First-principles data

According to r2SCAN+rVV10, a ferroelectric Pca2_1 Hf0.5Zr0.5O2(001) film sandwiched between W(110) electrodes under short-circuit conditions (thickness 8 cation planes, ordered alloy, bcc W electrodes strained onto the film, abrupt single-domain, P with respect to cubic fluorite, polarized bottom→top, an extra H atom sitting between cation planes 5 and 6 counted from the bottom, one per 79 Å², no net cell charge, planes counted from the interface the polarization points away from) (remark: not checked against measurements) has a defect-induced band shift in cation layer 1 with respect to the Fermi level of -0.07 eV, a defect-induced band shift in cation layer 2 with respect to the Fermi level of -0.18 eV, a defect-induced band shift in cation layer 3 with respect to the Fermi level of -0.27 eV, a defect-induced band shift in cation layer 4 with respect to the Fermi level of -0.36 eV, a defect-induced band shift in cation layer 5 with respect to the Fermi level of -0.45 eV and a defect-induced band shift in cation layer 6 with respect to the Fermi level of -0.37 eV.